At the GGA-PBEsol level, substitutional In on the Al site (InAl) (next to 7 Al and 7 Co) in cubic intermetallic Co7Al9 (#221) (substitution level 1/18) shows a density of states within about 0.4 eV of the Fermi level of 0.556 states/eV per atom, a spin polarisation near the Fermi level of 9.32 %, a net spin moment of the cell of 3.255 μB and a largest spin moment on one atom of 0.346 μB. At the DFT-LDA level, a neutral Zr-on-Mo antisite defect (ZrMo) in hexagonal zirconium molybdenum nitride (ZrMoN2) (#187) (calculated in a cell of 36 atoms) shows a density of states within about 0.4 eV of the Fermi level of 0.249 states/eV per atom. At the r²SCAN level, substitutional Ta on the vanadium site (Ta_V) in rhombohedral zirconium vanadium carbide (ZrVC2) (#166) (substitution level 1/7) shows a density of states within about 0.4 eV of the Fermi level of 0.393 states/eV per atom. According to r²SCAN, Zr5GaSn3 (P63/mcm) has a density of states within about 0.4 eV of the Fermi level of 0.559 states/eV per atom. At the r²SCAN level, monoclinic ordered Zr0.5Ti0.5Si2 (#6) shows a density of states within about 0.4 eV of the Fermi level of 0.259 states/eV per atom. According to PW91, an isolated sheet of CrTa3Te4Se4 (remark: not the ground state) has a density of states within about 0.4 eV of the Fermi level of 0.467 states/eV per atom, a spin polarisation near the Fermi level of 18.33 % and a largest spin moment on one atom of 2.376 μB. According to r²SCAN, substitutional Si on the Ga site (SiGa) (site 1 of 3) in trigonal AlGa3N3P (#156) (16.7% Si doping) has a density of states within about 0.4 eV of the Fermi level of 0.108 states/eV per atom. According to GGA-PBE, substitutional O on the N site (ON) in rhombohedral AlInNSb (#160) (substitution level 1/7) (remark: doubtful) has a density of states within about 0.4 eV of the Fermi level of 0.273 states/eV per atom. At the GGA-PBEsol level, substitutional Sb on the Si site (SbSi) (site 2 of 6) in rhombohedral ordered Sn0.2Ge0.2Si0.6 (#160) (substitution level 1/18) (remark: doubtful: it relaxed to a cell whose proportions differ from the given one's by over 8%) shows a density of states within about 0.4 eV of the Fermi level of 0.141 states/eV per atom. According to GGA-PBEsol, N substituting for O in CuBiOTe (P4/nmm) (25% N) has a density of states within about 0.4 eV of the Fermi level of 0.223 states/eV per atom. According to GGA-PBE, tetragonal intermetallic Mn2Fe2Ni3Pt9 (#139) has a density of states within about 0.4 eV of the Fermi level of 0.797 states/eV per atom, a spin polarisation near the Fermi level of -16.55 %, a largest spin moment on one atom of 3.758 μB and an energy of mixing from MnFeNi6 and MnFePt6 in the P4/mmm structure of -37.31 meV/atom. At the GGA-PBE level, a neutral Sb-on-Pt antisite defect (SbPt) in hexagonal strontium platinum antimonide (SrPtSb) (#187) (+0.75% biaxial epitaxial strain on (0001) (ordered-phase indexing), 24-atom simulation cell) shows a density of states within about 0.4 eV of the Fermi level of 0.438 states/eV per atom. At the GGA-PBE level, InGaSe3 (R3c) shows a density of states within about 0.4 eV of the Fermi level of 0.055 states/eV per atom. According to optB86b-vdW, bcc Ta has a density of states within about 0.4 eV of the Fermi level of 1.297 states/eV per atom. At the GGA-PBE level, CaF2-type NiSi2 shows a density of states within about 0.4 eV of the Fermi level of 0.291 states/eV per atom. According to vdW-DF-C09, trigonal Zr2HfCN2 (#164) has a density of states within about 0.4 eV of the Fermi level of 0.288 states/eV per atom. At the LAK level, orthorhombic Si4C3Ge (#38) shows a density of states within about 0.4 eV of the Fermi level of 0.088 states/eV per atom. At the GGA-PBEsol level, orthorhombic cobalt tungsten molybdenum silicide (CoWMo2Si8) (#71) shows a density of states within about 0.4 eV of the Fermi level of 0.308 states/eV per atom, a shear modulus (Hill average) of 141.4 GPa, a Young's modulus (Hill average) of 346.9 GPa and a highest zone-centre vibration of the computed cell of 437.5 cm⁻¹. At the GGA-PBEsol level, substitutional P on the O site (PO) (site 2 of 2) in trirutile Fe2TeO6 (8.33% P doping) shows a density of states within about 0.4 eV of the Fermi level of 0.553 states/eV per atom and a spin polarisation near the Fermi level of -42.36 %. According to GGA-PBEsol, substitutional C on the N site (CN) in B3 HfN (substitution level 1/16) has a density of states within about 0.4 eV of the Fermi level of 0.329 states/eV per atom. According to LAK, substitutional O on the N site (ON) in WC-type WN (substitution level 1/18) has a density of states within about 0.4 eV of the Fermi level of 0.428 states/eV per atom. According to GGA-PBEsol, monoclinic intermetallic Fe4CoPt2Ni (#8) has a density of states within about 0.4 eV of the Fermi level of 0.917 states/eV per atom, a spin polarisation near the Fermi level of -30.54 % and a largest spin moment on one atom of 2.777 μB. According to vdW-DF-C09, triclinic WNb3Se4S4 (#1) (remark: doubtful) has a density of states within about 0.4 eV of the Fermi level of 0.560 states/eV per atom. At the GGA-PBE level, substitutional Ca on the Y site (CaY) in tetragonal magnesium yttrium germanide (MgY2Ge2) (#127) (substitution level 1/12) shows a density of states within about 0.4 eV of the Fermi level of 0.346 states/eV per atom. According to r²SCAN, a neutral Ti-on-Al antisite defect (TiAl) (next to 8 Al, 2 Mo and 2 Ti) in orthorhombic intermetallic Ti3MoAl8 (#38) (calculated in a cell of 36 atoms) has a density of states within about 0.4 eV of the Fermi level of 0.502 states/eV per atom. According to GGA-PBEsol, CsCl-type AgLi (#221) (remark: doubtful) has a density of states within about 0.4 eV of the Fermi level of 0.269 states/eV per atom. At the GGA-PBE level, substitutional O on the N site (ON) in rhombohedral NbTaCN (#160) (14.3% O doping) shows a density of states within about 0.4 eV of the Fermi level of 0.310 states/eV per atom. At the r²SCAN level, substitutional Fe on the Co site (FeCo) in hexagonal cobalt telluride (CoTe) (#194) (25% Fe doping) (remark: doubtful: the average over energy may be far from the value at the Fermi level itself, and can even change the other way) shows a density of states within about 0.4 eV of the Fermi level of 0.790 states/eV per atom. According to r²SCAN, a neutral Ti vacancy defect (VTi) in B2 TiFe (calculated in a cell of 32 atoms) has a density of states within about 0.4 eV of the Fermi level of 0.365 states/eV per atom. At the BLYP level, substitutional In on the Zn site (InZn) in rhombohedral copper zinc oxide (CuZnO2) (#160) (25% In doping) shows a density of states within about 0.4 eV of the Fermi level of 0.480 states/eV per atom. According to PBEsol+D3(BJ), Ag3AsO4 (P-43n) has a density of states within about 0.4 eV of the Fermi level of 0.314 states/eV per atom. At the r²SCAN level, In substituting for Ta in TaWS2Se2 (P-6m2) (1 in 4) shows a density of states within about 0.4 eV of the Fermi level of 0.218 states/eV per atom.